DFT results

Calculations on Ba in 10 nm of Ga20In16N36 with VASP (PBE+U) yield a trap level above the valence band edge of 1.021 eV, a log10 of the nonradiative SRH lifetime of -9.36 s and an IQE at J = 1000 A/cm² of 1.12 %.
With HSE06 defect energies in mass action, we obtain for 4H-SiC, doped with 10^17.7 cm⁻³ Al, grown at 1800 °C with anion share 1 a log₁₀ of the hole density in cm⁻³ of 16.84, a log10 of the compensating charge density in e/cm³ of 12.26, a log₁₀(solubility/cm⁻³) of 19.80 and a chemical potential excess over saturation of -1.51 eV.
With GGA-PBEsol, we obtain for AlAsO4 (space group Cmcm) a magnetization M of 0.00 μB/atom.
With r2SCAN+U, we obtain for orthorhombic sodium ferrate (Na₂FeO₄) (space group Cmcm) a volume of 13.4 Å³ per atom.
Calculations on LiCaN (space group Pnma) (element: Li, temperature: 600, vacancies: 2) with PET-MAD corrected by r2SCAN, by classical dynamics (remark: perhaps an upper limit) yield a log10 of the Li tracer diffusion coefficient (or its upper bound) at 600 K with 2% Li vacancies, from MD with a DFT-corrected potential of -5.57 cm²/s.
With r2SCAN+rVV10, we obtain for trigonal Cd₂SF₂ (space group P3̄m1) an enthalpy of formation of -1.80 eV/atom.
Calculations on hexagonal titanium(IV) sulfide (TiS₂) (space group P6₃mc) with r2SCAN+D4 yield a magnetization M of 0.00 μB/atom.
Calculations on Ba in 10 nm of Al9Ga11In16N36 with HSE06 with charge correction, with the valence edge from PBE+U shifted to HSE06 yield a trap level above the valence band edge of 1.177 eV.